First-principles data

Formula  System  Functional  Remark  Quadrupole coupling eQVzz/h of ⁸⁷Sr [MHz]  Field-gradient asymmetry η  Net spin on the atom (in its Voronoi cell) [electrons]
tetragonal SrTiO3  Os_Ti, charge +3, spin 1/2, about C1 symmetry, nucleus: Sr with 12 O at 2.67 to 2.89 Å, 3.45 Å from the atom with the most spin, mean of 2 alike  DFT-HSE06  some of the distortion may be the host's own  17.8  0.42  0.001